First-principles data

[r2SCAN+rVV10] trigonal Bi4Sb2Te5Se in P3m1, trigonal, neutral Te_Bi center (site 3 of 4), 36-atom supercell (remark: doubtful): total spin magnetic moment of the cell = 0.378 μB, highest spin magnetic moment among all atomic sites = 0.068 μB
[GGA-PBEsol] GaAlN2 in R-3m: computed E_gap = 2.30 eV
[PBE+D3(BJ)] orthorhombic NaAgGa2Br8 in Amm2, orthorhombic (remark: doubtful: the cell and its end members may not have kept one structure): formation energy referenced to the Cmcm phases of NaGaBr4 and AgGaBr4 = 3.460 meV per atom
[r²SCAN] tetragonal KNa2AsO4(100) in I-42m, tetragonal, 11.5-Å-thick slab: surface energy per unit area = 0.58 J m-2